| compound | symmetry | case | functional | remark | result |
|---|---|---|---|---|---|
| Ce-substituted Pca2₁ Hf0.5Zr0.5O2, 6.25% of cation sites | - | (001) film at +1% biaxial strain, one quasi-random Hf15Zr15Ce2O64 cell, single domain, axis 1 the long one and 3 along the polarization as counted from fluorite | r2SCAN meta-GGA | not checked against measurements | piezoelectric constant e33 -1.78 C m⁻²; piezoelectric constant e31 -2.53 C m⁻²; piezoelectric constant e32 -1.83 C m⁻²; piezoelectric constant e15 -0.42 C m⁻²; piezoelectric constant e24 0.58 C m⁻² |
| Si-substitutional Mo in freestanding ML MoSi2N4 | - | - | HSE06 hybrid DFT | such sites, shapes and spins missed their lab check | total magnetic moment (spin only) in charge state +1 1 μB; total magnetic moment (spin only) in charge state 0 2 μB; total magnetic moment (spin only) in charge state -1 3 μB |
| gaseous ZnMe(NMe2) | - | name: (dimethylamido)(methyl)zinc | PBE0-D3(BJ)//ωB97X-D3(BJ) | not checked against measurements; a structure keeps a stray imaginary mode | adiabatic ionisation energy 7.20 eV |
| wurtzite-type AlN doped with titanium on 8.33% of the cation sites and carbon on 8.33% of the anion sites | - | stress-free, one quasi-random Al44Ti4C4N44 cell | r²SCAN+rVV10 | - | theoretical density 3.332 g/cc; effective polar phonon frequency perpendicular to c 667 cm^-1; effective polar phonon frequency (∥ c) 589 cm^-1 |
| the gas-phase reaction LaCp3(NHMe2) → LaCp3 + HNMe2 | - | - | a collision-limit estimate on CCSD(T)//PBE0-D3(BJ) | not checked against measurements | upper-bound log10 k(p→∞) at 200 °C, with k in s⁻¹ 8.7; upper-bound log10 k(p→∞) at 300 °C, with k in s⁻¹ 10.4; upper-bound log10 k(p→∞) at 400 °C, with k in s⁻¹ 11.5 |
| Ir | Fm-3m | interstitial Br, most stable site, Br next to 4 Ir | r2SCAN meta-GGA | - | Br LVM energy (lowest of 3 modes, fixed host) 46 meV; ħω_2 of Br in the frozen host (ω1 ≤ ω2 ≤ ω3) 46 meV; ħω_max of the three Br modes (fixed host) 46 meV |
| monoclinic Hf0.5Zr0.5O2 of space group P21/c doped with Gd at a 6.25% cation-site fraction and F at a 3.12% anion-site fraction | - | stress-free, one quasi-random Hf15Zr15Gd2O62F2 cell | r²SCAN+rVV10 | not checked against measurements | shortest pseudocubic lattice parameter 5.144 Å; intermediate pseudo-cubic cell parameter 5.225 Å; largest pseudocubic lattice parameter 5.300 Å |
| wurtzite GaN with Mg on 25% of the cation sites and Sn on 25% of the cation sites | - | stress-free, one quasi-random Ga24Mg12Sn12N48 cell | r2SCAN meta-GGA | the same calculation in r2SCAN+rVV10 missed its lab check | high-frequency dielectric constant perpendicular to the c axis 5.85; high-frequency dielectric constant parallel to the c axis 6.09 |
| a Ge dangling bond (backed by two Ge and one O) near the interface of GeO2 on Ge(001) | - | 0.8 Å into the Ge from interface 1 | HSE06 hybrid DFT | one site in one model; one charge is only metastable; this method failed its lab check on Si and SiC | +1/0 CTL with respect to the VBM of Ge -0.04 eV |
| gas-phase reaction Rh(MeCp)(chd) → Rh(chd) + MeCp | - | chd: 1,3-cyclohexadiene | a collision-limit estimate on r²SCAN-D4//PBE0-D3(BJ) | not checked against measurements; a structure keeps a stray imaginary mode | upper-bound log10 k(p→∞) at 200 °C, with k in s⁻¹ -26.8; upper-bound log10 k(p→∞) at 300 °C, with k in s⁻¹ -18.4; upper-bound log10 k(p→∞) at 400 °C, with k in s⁻¹ -12.6 |
| B2H6 adsorbed on α-quartz SiO2(0001) with 9.7 geminal silanols per nm² | - | coverage 0.70 per nm², intact | r²SCAN+rVV10 | this method missed its lab check | adsorption energy E_ads (negative = exothermic) -0.24 eV |
| monoclinic ZrO2 | - | V_O-V_Zr associate, charge -1, spin 1/2, on the O site with 3 Zr at a mean 2.09 Å, about C1 symmetry, nucleus: Zr with 7 O at 2.02 to 2.29 Å, 2.15 Å from the atom with the most spin | DD-PBE0 on HSE06 geometries | this charge is never the stable one | e²qQ/h (⁹¹Zr) -21.0 MHz; ∫(ρ↑ − ρ↓) dV over the atom's Voronoi cell -0.011 electrons |